compound & space group & system & method & remark & result \\
\hline
InGaBAs3 & Imm2 & Cd substituting for In, 1 in 5 & DFT (PBEsol) & doubtful & cell spin magnetic moment 0.368 μB; highest spin magnetic moment among all atomic sites 0.035 μB \\
ZnTi2N MAX phase & - & substitutional Pb on the Ti site (Pb_Ti), 1 out of 16 & hybrid DFT (HSE06) & - & electronic DOS in a window of about ±0.4 eV centered on the Fermi energy 0.338 states/eV per atom \\
cubic IrSc2 & Fd-3m & substitutional Ru on the Ir site (Ru_Ir), 1 out of 8 & SevenNet-l3i5 (machine-learned potential) & - & substitution energy 1.07 eV \\
trigonal Mo2Ti & P-3m1 & - & HSE03 & - & electronic DOS in a window of about ±0.2 eV centered on the Fermi energy 0.864 states/eV per atom; average Fermi velocity 4.537 10⁵ m/s \\
(100)-oriented tetragonal PbClI surface & P4/nmm & 14.2 Å thick & DFT-LDA & - & calculated minimum direct band gap 2.489 eV \\
(11-20)-oriented trigonal HgScRbBr6 surface & P312 & 10.6 Å thick & DFT (r2SCAN) & - & surface energy γ 0.13 J m⁻² \\
(001)-oriented tetragonal Ni4CaSi2 surface & P42/mnm & 5.4 Å thick & MACE-MPA-0 (machine-learned potential) & - & surface energy γ 1.71 J m⁻² \\
monoclinic SnGe4C & Cm & substitutional In on the Ge site (In_Ge) (next to 1 C), x_In = 4.17% & DFT (PBEsol) & - & electronic DOS in a window of about ±0.4 eV centered on the Fermi energy 0.147 states/eV per atom \\
orthorhombic ordered CdS0.25Te0.75 & Pmn21 & substitutional Hg on the Cd site (Hg_Cd) (site 3 of 3), 1 out of 16 & vdW-DF-cx & - & calculated width of the largest electronic gap close to EF 0.515 eV; calculated HOMO-LUMO gap 0.515 eV \\
monoclinic Zn2Ag2Au3 & C2/m & - & DFT (r2SCAN) & - & electronic DOS in a window of about ±0.4 eV centered on the Fermi energy 0.242 states/eV per atom \\
tetragonal AlPt3 & P4/mbm & - & HISS & - & electronic DOS in a window of about ±0.4 eV centered on the Fermi energy 0.380 states/eV per atom \\
cubic ZnYMgCa & F-43m & - & SevenNet-l3i5 (machine-learned potential) & - & K0 37 GPa \\